DFT results

Li2HfI6 (P-31m)
functional: DD-r2SCANH
calculated band gap: 3.94 eV

ZrTaRh2 (P4/mmm)
functional: rev-vdW-DF2
electronic density of states near the Fermi level (within about 0.2 eV): 0.829 states/eV per atom
average electron speed at the Fermi level: 3.355 10⁵ m/s